r²SCAN+U shifted to the HSE06 gap predicts that the chromium vanadium oxide CrVO3 (R-3) has a photon energy hν at the 1 per micron onset of direct absorption of 2.78 eV, a calculated excess of the optical onset over the energy gap of 0.03 eV, a photon energy hν at the 10 per micron onset of direct absorption of 2.82 eV, a direct-transition absorption coefficient α(589 nm) of 0.00 per μm and an ideal PCE at 0.5 μm absorber thickness (direct transitions only) of 7.1 %. r²SCAN+rVV10 shifted to the HSE06 gap gives C12H12BBrCdN8 (P4/n) a photon energy hν at the 1 per micron onset of direct absorption of 5.61 eV, a calculated excess of the optical onset over the energy gap of 0.02 eV, a photon energy hν at the 10 per micron onset of direct absorption of 5.71 eV, a direct-transition absorption coefficient α(589 nm) of 0.00 per μm and an ideal PCE at 0.5 μm absorber thickness (direct transitions only) of 0.0 %. r²SCAN+rVV10 shifted to the HSE06 gap gives TlTeF5 (Pnma) a photon energy hν at the 1 per micron onset of direct absorption of 6.14 eV, a calculated excess of the optical onset over the energy gap of 0.36 eV, a photon energy hν at the 10 per micron onset of direct absorption of 6.33 eV, a direct-transition absorption coefficient α(589 nm) of 0.00 per μm and an ideal PCE at 0.5 μm absorber thickness (direct transitions only) of 0.0 %. r²SCAN shifted to the HSE06 gap predicts that the magnesium gold fluoride MgAuF5 (P-1) has a photon energy hν at the 1 per micron onset of direct absorption of 4.58 eV, a calculated excess of the optical onset over the energy gap of 0.13 eV, a photon energy hν at the 10 per micron onset of direct absorption of 5.01 eV, a direct-transition absorption coefficient α(589 nm) of 0.00 per μm and an ideal PCE at 0.5 μm absorber thickness (direct transitions only) of 0.0 %. r²SCAN+U shifted to the HSE06 gap gives CrPO4 (Pnma) a photon energy hν at the 1 per micron onset of direct absorption of 4.10 eV, a calculated excess of the optical onset over the energy gap of 0.06 eV, a photon energy hν at the 10 per micron onset of direct absorption of 5.09 eV, a direct-transition absorption coefficient α(589 nm) of 0.00 per μm and an ideal PCE at 0.5 μm absorber thickness (direct transitions only) of 0.0 %. r²SCAN+rVV10 shifted to the HSE06 gap predicts that C10H17O2PS (C2) has a photon energy hν at the 1 per micron onset of direct absorption of 6.16 eV, a calculated excess of the optical onset over the energy gap of 0.12 eV, a photon energy hν at the 10 per micron onset of direct absorption of 6.39 eV, a direct-transition absorption coefficient α(589 nm) of 0.00 per μm and an ideal PCE at 0.5 μm absorber thickness (direct transitions only) of 0.0 %. r²SCAN shifted to the HSE06 gap gives melilite-type Ba2ZnGe2OS6 a photon energy hν at the 1 per micron onset of direct absorption of 3.51 eV, a calculated excess of the optical onset over the energy gap of 0.15 eV, a photon energy hν at the 10 per micron onset of direct absorption of 4.39 eV, a direct-transition absorption coefficient α(589 nm) of 0.00 per μm and an ideal PCE at 0.5 μm absorber thickness (direct transitions only) of 1.2 %. r²SCAN+rVV10 shifted to the HSE06 gap gives C13H13F2NO5 (P-1) a photon energy hν at the 1 per micron onset of direct absorption of 3.33 eV, a calculated excess of the optical onset over the energy gap of 0.09 eV, a photon energy hν at the 10 per micron onset of direct absorption of 3.34 eV, a direct-transition absorption coefficient α(589 nm) of 0.00 per μm and an ideal PCE at 0.5 μm absorber thickness (direct transitions only) of 1.9 %. r²SCAN+U shifted to the HSE06 gap predicts that potassium jarosite (KFe3(SO4)2(OH)6) has a photon energy hν at the 1 per micron onset of direct absorption of 3.54 eV, a calculated excess of the optical onset over the energy gap of 0.28 eV, a photon energy hν at the 10 per micron onset of direct absorption of 4.08 eV, a direct-transition absorption coefficient α(589 nm) of 0.00 per μm and an ideal PCE at 0.5 μm absorber thickness (direct transitions only) of 0.9 %. r²SCAN+U shifted to the HSE06 gap predicts that the cesium rubidium vanadium fluoride Cs2RbV3F12 (P-1) has a photon energy hν at the 1 per micron onset of direct absorption of 3.34 eV, a calculated excess of the optical onset over the energy gap of 0.01 eV, a photon energy hν at the 10 per micron onset of direct absorption of 6.92 eV, a direct-transition absorption coefficient α(589 nm) of 0.00 per μm and an ideal PCE at 0.5 μm absorber thickness (direct transitions only) of 1.5 %. r²SCAN+U shifted to the HSE06 gap predicts that Mn4OF8 (Cc) has a photon energy hν at the 1 per micron onset of direct absorption of 2.83 eV, a calculated excess of the optical onset over the energy gap of 0.00 eV, a photon energy hν at the 10 per micron onset of direct absorption of 2.84 eV, a direct-transition absorption coefficient α(589 nm) of 0.00 per μm and an ideal PCE at 0.5 μm absorber thickness (direct transitions only) of 6.7 %. r²SCAN+rVV10 shifted to the HSE06 gap gives TlHfPS5 (P-1) a photon energy hν at the 1 per micron onset of direct absorption of 3.05 eV, a calculated excess of the optical onset over the energy gap of 0.36 eV, a photon energy hν at the 10 per micron onset of direct absorption of 3.34 eV, a direct-transition absorption coefficient α(589 nm) of 0.00 per μm and an ideal PCE at 0.5 μm absorber thickness (direct transitions only) of 3.7 %. r²SCAN shifted to the HSE06 gap gives the lithium titanium selenide Li4TiSe4 (I-42m) a photon energy hν at the 1 per micron onset of direct absorption of 3.40 eV, a calculated excess of the optical onset over the energy gap of 0.44 eV, a photon energy hν at the 10 per micron onset of direct absorption of 3.44 eV, a direct-transition absorption coefficient α(589 nm) of 0.00 per μm and an ideal PCE at 0.5 μm absorber thickness (direct transitions only) of 1.4 %. r²SCAN shifted to the HSE06 gap gives SrTeO3 (C2) a photon energy hν at the 1 per micron onset of direct absorption of 4.79 eV, a calculated excess of the optical onset over the energy gap of 0.07 eV, a photon energy hν at the 10 per micron onset of direct absorption of 5.13 eV, a direct-transition absorption coefficient α(589 nm) of 0.00 per μm and an ideal PCE at 0.5 μm absorber thickness (direct transitions only) of 0.0 %. r²SCAN shifted to the HSE06 gap predicts that RaGeN2 (Cmce) has a photon energy hν at the 1 per micron onset of direct absorption of 3.47 eV, a calculated excess of the optical onset over the energy gap of 0.39 eV, a photon energy hν at the 10 per micron onset of direct absorption of 4.29 eV, a direct-transition absorption coefficient α(589 nm) of 0.00 per μm and an ideal PCE at 0.5 μm absorber thickness (direct transitions only) of 1.3 %. r²SCAN shifted to the HSE06 gap gives the barium yttrium fluoride Ba2YF7 (C2/c) a photon energy hν at the 1 per micron onset of direct absorption of 9.35 eV, a calculated excess of the optical onset over the energy gap of 0.14 eV, a photon energy hν at the 10 per micron onset of direct absorption of 10.06 eV, a direct-transition absorption coefficient α(589 nm) of 0.00 per μm and an ideal PCE at 0.5 μm absorber thickness (direct transitions only) of 0.0 %. r²SCAN+rVV10 shifted to the HSE06 gap gives C16H12Br2F2S2 (P-1) a photon energy hν at the 1 per micron onset of direct absorption of 4.10 eV, a calculated excess of the optical onset over the energy gap of 0.13 eV, a photon energy hν at the 10 per micron onset of direct absorption of 4.63 eV, a direct-transition absorption coefficient α(589 nm) of 0.00 per μm and an ideal PCE at 0.5 μm absorber thickness (direct transitions only) of 0.0 %. r²SCAN+rVV10 shifted to the HSE06 gap predicts that C9H14AgN5S3 (P63/m) has a photon energy hν at the 1 per micron onset of direct absorption of 4.57 eV, a calculated excess of the optical onset over the energy gap of 0.25 eV, a photon energy hν at the 10 per micron onset of direct absorption of 5.07 eV, a direct-transition absorption coefficient α(589 nm) of 0.00 per μm and an ideal PCE at 0.5 μm absorber thickness (direct transitions only) of 0.0 %. r²SCAN shifted to the HSE06 gap predicts that the cesium sodium titanium oxide CsNa3TiO4 (P-1) has a photon energy hν at the 1 per micron onset of direct absorption of 5.83 eV, a calculated excess of the optical onset over the energy gap of 0.70 eV, a photon energy hν at the 10 per micron onset of direct absorption of 6.29 eV, a direct-transition absorption coefficient α(589 nm) of 0.00 per μm and an ideal PCE at 0.5 μm absorber thickness (direct transitions only) of 0.0 %. r²SCAN+rVV10 shifted to the HSE06 gap predicts that BaMgBr4 (I41/a) has a photon energy hν at the 1 per micron onset of direct absorption of 5.57 eV, a calculated excess of the optical onset over the energy gap of 0.06 eV, a photon energy hν at the 10 per micron onset of direct absorption of 6.10 eV, a direct-transition absorption coefficient α(589 nm) of 0.00 per μm and an ideal PCE at 0.5 μm absorber thickness (direct transitions only) of 0.0 %. r²SCAN+U+rVV10 shifted to the HSE06 gap gives the rubidium thallium nickel bromide RbTlNiBr4 (P2_1/m) a photon energy hν at the 1 per micron onset of direct absorption of 3.17 eV, a calculated excess of the optical onset over the energy gap of 0.14 eV, a photon energy hν at the 10 per micron onset of direct absorption of 3.89 eV, a direct-transition absorption coefficient α(589 nm) of 0.00 per μm and an ideal PCE at 0.5 μm absorber thickness (direct transitions only) of 2.9 %. r²SCAN shifted to the HSE06 gap+SOC predicts that the lead magnesium bromide PbMgBr4 (P2/m) has a photon energy hν at the 1 per micron onset of direct absorption of 3.71 eV, a calculated excess of the optical onset over the energy gap of 0.45 eV, a photon energy hν at the 10 per micron onset of direct absorption of 3.82 eV, a direct-transition absorption coefficient α(589 nm) of 0.00 per μm and an ideal PCE at 0.5 μm absorber thickness (direct transitions only) of 0.4 %. r²SCAN+U shifted to the HSE06 gap gives the strontium nickel fluoride SrNiF5 (P2_1/c) a photon energy hν at the 1 per micron onset of direct absorption of 4.01 eV, a calculated excess of the optical onset over the energy gap of 0.07 eV, a photon energy hν at the 10 per micron onset of direct absorption of 4.95 eV, a direct-transition absorption coefficient α(589 nm) of 0.00 per μm and an ideal PCE at 0.5 μm absorber thickness (direct transitions only) of 0.0 %. r²SCAN+rVV10 shifted to the HSE06 gap gives the cesium rubidium gold iodide CsRbAuI (R3m) a photon energy hν at the 1 per micron onset of direct absorption of 3.64 eV, a calculated excess of the optical onset over the energy gap of 0.22 eV, a photon energy hν at the 10 per micron onset of direct absorption of 3.69 eV, a direct-transition absorption coefficient α(589 nm) of 0.00 per μm and an ideal PCE at 0.5 μm absorber thickness (direct transitions only) of 0.7 %.